Simulation summary

Pt₂CuAl₆ in I4/mmm (+1.5% (001) biaxial strain) was studied in GGA-PBE, where its unit-cell edge length a equals 4.223 angstrom, its unit-cell parameter c equals 17.49 angstrom, its theoretical density equals 6.558 g/cm^3, its average nearest-neighbor distance ⟨d_NN⟩ equals 2.557 angstrom, its smallest first-neighbour distance of copper equals 2.540 angstrom and its maximum first-shell Cu–neighbour separation r_max equals 2.540 angstrom.
Within GGA-PBEsol, ordered Pb₃P₀.₅As₁.₅ in R-3m is found to have a unit-cell edge length a of 9.600 angstrom, a unit-cell parameter c of 12.10 angstrom, a theoretical density of 7.733 g/cm^3, an average nearest-neighbor distance ⟨d_NN⟩ of 2.928 angstrom, a smallest first-neighbour distance of arsenic of 2.989 angstrom and a maximum first-shell As–neighbour separation r_max of 2.992 angstrom.
LaPdInO₄ in I4mm (external pressure of 16 GPa) was studied in GGA-PBE, where its unit-cell edge length a equals 3.904 angstrom, its unit-cell parameter c equals 11.49 angstrom, its theoretical density equals 8.047 g/cm^3, its average nearest-neighbor distance ⟨d_NN⟩ equals 2.119 angstrom, its smallest first-neighbour distance of indium equals 2.188 angstrom and its maximum first-shell In–neighbour separation r_max equals 2.188 angstrom.
Within LDA, a two-dimensional structure of Ga₄N₃Cl₃ (uniaxial Δa/a_0 = +1%, with a the shortest lattice vector) is found to have a unit-cell edge length a of 3.259 angstrom, a cell length b of 16.02 angstrom, an average nearest-neighbor distance ⟨d_NN⟩ of 1.944 angstrom, a thickness d from the bottommost to the topmost atom of 5.527 angstrom, a smallest first-neighbour distance of chlorine of 2.107 angstrom and a maximum first-shell Cl–neighbour separation r_max of 2.281 angstrom.